mTASK gives MgTiRhTl in F-43m a m_e* of 1.32 m_0. r2SCAN+rVV10 predicts that Ba4AlGa3O10 in Fmm2 has a m_e* of 0.25 m_0. TASK predicts that Zn5CdSSe5 in Cm has a m_e* of 0.18 m_0. PBEsol gives BaCa2SrNb2O9 in P-3m1 a m_e* of 0.80 m_0. PBEsol predicts that Cd6S5Se in P31m has a m_e* of 0.11 m_0. PBEsol gives Ca2TlInBr5Cl in P1 a m_e* of 0.88 m_0. PBEsol predicts that Li2Mg2TlGaO6 in C2 has a m_e* of 0.30 m_0. r2SCAN gives ZrAg2K2S4 in C222 a m_e* of 0.43 m_0. mBEEF gives Ca4P2ClI in R-3m a m_e* of 0.53 m_0. LDA gives CaGa2O4 (calcium gallate) in Cmcm a m_e* of 0.27 m_0. PBEsol gives ZnSn2CdO4 in Pm a m_e* of 0.22 m_0. TASK gives ScInN2 in R3m a m_e* of 0.24 m_0.